DFT-r2SCAN predicts that CaAu2F8 in No. 124 has an rms vibrational amplitude of calcium along a single axis at T = 0 K of 0.049 Å, an rms vibrational amplitude of gold along a single axis at T = 0 K of 0.035 Å and an rms vibrational amplitude of fluorine along a single axis at T = 0 K of 0.069 Å.